Q: What does HSEsol give for ZrPd2P2 (space group P-3m1)?
A: The theoretical bandgap is 0.00 eV.

Task: estimate the SCAN result for PdC2 (space group Pa-3) (on the lattice of PdN2).
Answer: theoretical bandgap 0.00 eV

In the lab, unstrained AgLa (Pm-3m) shows a band gap of 0 eV (a metal, no gap).
Task: estimate the AM05 result for AgLa (space group Pm-3m) (on the lattice of MgLa).
Answer: theoretical bandgap 0.00 eV

Task: estimate the DFT (r2SCAN) result for ordered Hf0.5Zr0.5Li (space group P4mm).
Answer: theoretical bandgap 0.00 eV